tetragonal Cu2MgSnTe4 (space group I-4), (112) face / DFT (r2SCAN) (remark: may be polar) / surface formation energy: 0.38 J m-2
monoclinic Sc5O7 (space group C2/m), (20-3) face / r2SCAN+rVV10 / surface formation energy: 1.49 J m-2